Calculated properties

Compound & Symmetry & Theory & Remark & Enthalpy of mixing ΔH_mix from the P42/mnm end members MgC₂ and CaC₂ [meV atom⁻¹] \\
\hline
CaMgC4 & Cmmm & RPA@r2SCAN & doubtful: the cell and its end members may not have kept one structure & 6.393 \\